Calculated properties

Crystal & System & Theory & Remark & Fraction of the band's vibrational character from the assigned motion [%] \\
\hline
amorphous SiO₂ with a surface OH density of 4.1 nm⁻² & band of the rock of CH3 bonded to C (mixed with the skeletal bend at N bonded to two C and Hf; skeletal bend at Hf bonded to three N and O; the 3rd highest in wavenumber of 3 such; one mode per cell) at the reacting site before the step O-H* + O-Hf(NEtMe)3* → (O)2Hf(NEtMe)2* + HNEtMe (earlier: Hf(NEtMe)4 binds at O-H and loses NEtMe as HNEtMe), 1.5 nm² per periodic cell & r2SCAN+rVV10 & one small patch, and a learned potential made the glass & 31 \\
OH-terminated α-Al₂O₃(0001) with 15.3 bridging OH nm⁻² & band of the skeletal bend at C bonded to three C and Hf (mixed with the skeletal bend at CH bonded to two C and Hf; one mode per cell) at the reacting site after the step O-H* + Hf(MeCp)2Me(OMe) → O-Hf(MeCp)2(OMe)* + CH4, 1.4 nm² per periodic cell & r2SCAN+rVV10 & the product may have lower forms & 53 \\
hydroxylated m-HfO₂(-111) with 2.3 terminal and 2.3 bridging OH groups per nm² & band of the bend of OH bonded to Hf (mixed with the torsion of OH bonded to Hf; the lower in wavenumber of 2 such; one mode per cell) at the reacting site after the step Mo(CO)6 → Mo(CO)5* + CO, 1.3 nm² per periodic cell & r2SCAN+rVV10 & the product may have lower forms; less sure, as it couples to atoms that were held & 74 \\
β-Si₃N₄(0001) functionalized with NH₂ at 6.0/nm² and NH at 6.0/nm² & band of the rock of NH2 bonded to Si (one mode per cell) at the reacting site before the step N-HfCl3* + NH3 → N-HfCl2(NH2)* + HCl (earlier: HfCl4 binds at N-H and loses Cl as HCl), 1.5 nm² per periodic cell & r2SCAN+rVV10 & less sure, as it couples to atoms that were held & 63 \\
otherwise H-covered Si(001)-2×1 & band of the rock of SiH2 bonded to Cl and Sn (one mode per cell) at the reacting site after the step SiH2Cl2(g) → SiH2Cl* + Cl* (at the two atoms of one dimer (bare Si and bare Sn)), 2.4 nm² cell & r2SCAN+rVV10 & the product may have lower forms & 78 \\
AlN(10-10) with all Al on-top sites singly occupied by NH₂ and all N on-top sites by H & band of the rock of CH3 bonded to C (mixed with the rock of CH3 bonded to N; the highest in wavenumber of 3 such; 3 modes per cell) at the reacting site after the step N-H* + Hf(NEtMe)4 → N-Hf(NEtMe)3* + HNEtMe, 0.9 nm² per periodic cell & r2SCAN+rVV10 & noisy force constants; the product may have lower forms & 42 \\